## Ta4HfC5 [I4/m]
r2SCAN+SOC results
formation energy from the elements: -0.8 eV per atom